DFT results

Formula  Case  Theory  Remark  Classical turning point at 3000 eV [Å]
an isolated pair of neutral Cu and La atoms  lowest electronic state found, head-on collision, by centre-of-mass energy  scalar-relativistic Hartree-Fock  not checked against measurements  0.4595